Compound & Symmetry & Functional & Result \\
\hline
VPSe$_3$ & Cmc2$_1$ & r²SCAN & maximal altermagnetic spin-splitting energy 0.02 eV; avg. altermagnetic splitting ΔE$_{avg}$ 0.005 eV; energy by which the lowest altermagnetic ordering is favored over its best non-AM competitor 0.0 meV per magnetic atom \\
NiFeF$_5$ & C2 & r²SCAN+U & maximal altermagnetic spin-splitting energy 0.17 eV; avg. altermagnetic splitting ΔE$_{avg}$ 0.027 eV; energy by which the lowest altermagnetic ordering is favored over its best non-AM competitor 6.9 meV per magnetic atom \\
SmCuO3 & Pnma & r²SCAN & maximal altermagnetic spin-splitting energy 0.09 eV; avg. altermagnetic splitting ΔE$_{avg}$ 0.013 eV; energy by which the lowest altermagnetic ordering is favored over its best non-AM competitor 64.8 meV per magnetic atom \\
AgNi2F6 & P21/c & r²SCAN & maximal altermagnetic spin-splitting energy 0.16 eV; avg. altermagnetic splitting ΔE$_{avg}$ 0.022 eV; energy by which the lowest altermagnetic ordering is favored over its best non-AM competitor 6.8 meV per magnetic atom \\
CoGeN$_2$ & Pna2$_1$ & r²SCAN & maximal altermagnetic spin-splitting energy 0.08 eV; avg. altermagnetic splitting ΔE$_{avg}$ 0.013 eV; energy by which the lowest altermagnetic ordering is favored over its best non-AM competitor 6.7 meV per magnetic atom \\
BaAuRuO$_5$ & Cmcm & r²SCAN & maximal altermagnetic spin-splitting energy 0.12 eV; avg. altermagnetic splitting ΔE$_{avg}$ 0.016 eV; energy by which the lowest altermagnetic ordering is favored over its best non-AM competitor 2.4 meV per magnetic atom \\
Tl2CuNiF6 & P4/mbm & r²SCAN+rVV10 & maximal altermagnetic spin-splitting energy 0.17 eV; avg. altermagnetic splitting ΔE$_{avg}$ 0.017 eV; energy by which the lowest altermagnetic ordering is favored over its best non-AM competitor 8.3 meV per magnetic atom \\
AgF$_3$ & R$\bar{3}$c & r²SCAN & maximal altermagnetic spin-splitting energy 0.02 eV \\
MnClF & P2$_1$/c & r²SCAN+U & maximal altermagnetic spin-splitting energy 0.20 eV; avg. altermagnetic splitting ΔE$_{avg}$ 0.049 eV; energy by which the lowest altermagnetic ordering is favored over its best non-AM competitor 3.6 meV per magnetic atom \\
CrVWO$_6$ & P4$_2$nm & r²SCAN+U & maximal altermagnetic spin-splitting energy 0.32 eV; avg. altermagnetic splitting ΔE$_{avg}$ 0.080 eV; energy by which the lowest altermagnetic ordering is favored over its best non-AM competitor 5.9 meV per magnetic atom \\
Fe$_2$GeS$_4$ & I$\bar{4}$2m & r²SCAN & maximal altermagnetic spin-splitting energy 0.41 eV; avg. altermagnetic splitting ΔE$_{avg}$ 0.165 eV; energy by which the lowest altermagnetic ordering is favored over its best non-AM competitor 2.2 meV per magnetic atom \\
VCl$_2$ & Pnnm & r²SCAN+rVV10 & maximal altermagnetic spin-splitting energy 0.05 eV; avg. altermagnetic splitting ΔE$_{avg}$ 0.009 eV; energy by which the lowest altermagnetic ordering is favored over its best non-AM competitor 0.0 meV per magnetic atom \\
olivine Mn$_2$GeS$_4$ & - & r²SCAN & maximal altermagnetic spin-splitting energy 0.17 eV; avg. altermagnetic splitting ΔE$_{avg}$ 0.021 eV; energy by which the lowest altermagnetic ordering is favored over its best non-AM competitor 6.5 meV per magnetic atom \\
Mn$_2$OBr$_2$ & I$\bar{4}$m2 & r²SCAN+U & maximal altermagnetic spin-splitting energy 0.52 eV; avg. altermagnetic splitting ΔE$_{avg}$ 0.100 eV; energy by which the lowest altermagnetic ordering is favored over its best non-AM competitor 0.1 meV per magnetic atom \\
NiFeVO$_5$ & C2/c & r²SCAN+U & maximal altermagnetic spin-splitting energy 0.35 eV; avg. altermagnetic splitting ΔE$_{avg}$ 0.076 eV; energy by which the lowest altermagnetic ordering is favored over its best non-AM competitor 21.4 meV per magnetic atom \\
CuNiF$_4$ & P$\bar{4}$2$_1$m & r²SCAN & maximal altermagnetic spin-splitting energy 0.12 eV; avg. altermagnetic splitting ΔE$_{avg}$ 0.031 eV; energy by which the lowest altermagnetic ordering is favored over its best non-AM competitor 0.1 meV per magnetic atom \\
hematite (Fe$_2$O$_3$) & - & r²SCAN+U & maximal altermagnetic spin-splitting energy 0.42 eV; avg. altermagnetic splitting ΔE$_{avg}$ 0.070 eV; energy by which the lowest altermagnetic ordering is favored over its best non-AM competitor 82.9 meV per magnetic atom \\
TlFeF$_4$ & C2/c & r²SCAN+U & maximal altermagnetic spin-splitting energy 0.49 eV; avg. altermagnetic splitting ΔE$_{avg}$ 0.083 eV; energy by which the lowest altermagnetic ordering is favored over its best non-AM competitor 0.4 meV per magnetic atom \\
NaFeO$_2$ & Pna2$_1$ & r²SCAN+U & maximal altermagnetic spin-splitting energy 0.21 eV; avg. altermagnetic splitting ΔE$_{avg}$ 0.022 eV; energy by which the lowest altermagnetic ordering is favored over its best non-AM competitor 63.5 meV per magnetic atom \\
MnCN$_2$ & Pnnm & r²SCAN & maximal altermagnetic spin-splitting energy 0.28 eV; avg. altermagnetic splitting ΔE$_{avg}$ 0.068 eV; energy by which the lowest altermagnetic ordering is favored over its best non-AM competitor 7.4 meV per magnetic atom \\
FeInBr$_3$ & Pnma & r²SCAN+U+rVV10 & maximal altermagnetic spin-splitting energy 0.08 eV; avg. altermagnetic splitting ΔE$_{avg}$ 0.004 eV; energy by which the lowest altermagnetic ordering is favored over its best non-AM competitor 0.3 meV per magnetic atom \\
CsReBr$_2$Cl$_2$ & C2/c & r²SCAN+rVV10 & maximal altermagnetic spin-splitting energy 0.16 eV; avg. altermagnetic splitting ΔE$_{avg}$ 0.037 eV; energy by which the lowest altermagnetic ordering is favored over its best non-AM competitor 1.6 meV per magnetic atom \\
Cs$_3$Ti$_2$Br$_9$ & P6$_3$/mmc & r²SCAN+U+rVV10 & maximal altermagnetic spin-splitting energy 0.00 eV; avg. altermagnetic splitting ΔE$_{avg}$ 0.000 eV; energy by which the lowest altermagnetic ordering is favored over its best non-AM competitor 0.1 meV per magnetic atom \\
CoFeO(AsO4) & C2/c & r²SCAN+U & maximal altermagnetic spin-splitting energy 0.49 eV; avg. altermagnetic splitting ΔE$_{avg}$ 0.070 eV; energy by which the lowest altermagnetic ordering is favored over its best non-AM competitor 16.6 meV per magnetic atom \\
Ni$_2$O(CN$_2$) & P$\bar{6}$m2 & r²SCAN+rVV10 & maximal altermagnetic spin-splitting energy 0.27 eV; avg. altermagnetic splitting ΔE$_{avg}$ 0.039 eV; energy by which the lowest altermagnetic ordering is favored over its best non-AM competitor 33.1 meV per magnetic atom \\
CsMn$_2$AsPo & I4mm & r²SCAN+rVV10 & maximal altermagnetic spin-splitting energy 0.73 eV; avg. altermagnetic splitting ΔE$_{avg}$ 0.271 eV; energy by which the lowest altermagnetic ordering is favored over its best non-AM competitor 1.6 meV per magnetic atom \\
calcite-type NiCO$_3$ & - & r²SCAN+rVV10 & maximal altermagnetic spin-splitting energy 0.38 eV; avg. altermagnetic splitting ΔE$_{avg}$ 0.053 eV; energy by which the lowest altermagnetic ordering is favored over its best non-AM competitor 3.7 meV per magnetic atom \\
NiPtO3 & R3c & r²SCAN+U & maximal altermagnetic spin-splitting energy 0.22 eV; avg. altermagnetic splitting ΔE$_{avg}$ 0.033 eV; energy by which the lowest altermagnetic ordering is favored over its best non-AM competitor 6.2 meV per magnetic atom \\
Mn2HF3 & P-421m & r²SCAN+U & maximal altermagnetic spin-splitting energy 0.58 eV; avg. altermagnetic splitting ΔE$_{avg}$ 0.094 eV; energy by which the lowest altermagnetic ordering is favored over its best non-AM competitor 2.0 meV per magnetic atom \\
Li2MnO2 & Fdd2 & r²SCAN & maximal altermagnetic spin-splitting energy 0.16 eV; avg. altermagnetic splitting ΔE$_{avg}$ 0.038 eV; energy by which the lowest altermagnetic ordering is favored over its best non-AM competitor 50.2 meV per magnetic atom \\
Li$_2$Mn$_2$OS$_2$ & I4/mmm & r²SCAN+rVV10 & maximal altermagnetic spin-splitting energy 1.43 eV; avg. altermagnetic splitting ΔE$_{avg}$ 0.589 eV; energy by which the lowest altermagnetic ordering is favored over its best non-AM competitor 0.7 meV per magnetic atom \\
CoTiO$_3$ & R3c & r²SCAN+U & maximal altermagnetic spin-splitting energy 0.18 eV; energy by which the lowest altermagnetic ordering is favored over its best non-AM competitor 3.6 meV per magnetic atom \\